DFT results

| Formula | Case | Method | Mean atomic charge of Ba from Bader analysis [e] | Mean atomic charge of Zr from Bader analysis [e] | Mean atomic charge of W from Bader analysis [e] | Mean atomic charge of O from Bader analysis [e] |
|---|---|---|---|---|---|---|
| polar orthorhombic (Pca21) ZrO2 with Ba on 3.12% of the cation sites and W on 3.12% of the cation sites | stress-free, one quasi-random Zr30BaWO64 cell | r²SCAN+rVV10 | 1.54 | 2.69 | 3.13 | -1.33 |